Simulation summary

[r2SCAN] CrNa3P2O8 (C2/c): largest spin moment on one atom = 2.870 μB
[PBEsol] Pb2AsTaO6 (Amm2): energy of formation = -1.7 eV/atom
[PBEsol] GeSi9C2 (Pm), +2% uniaxial strain along [100], other dimensions held: density of states within about 0.4 eV of the Fermi level = 0.106 states/eV per atom, energy relative to the unstrained cell = 3.830 meV/atom, uniaxial stress, positive in tension = 3.794 GPa
[PBEsol+U+D4] T′-neodymium cuprate (I4/mmm): net moment = 0.8 μB/atom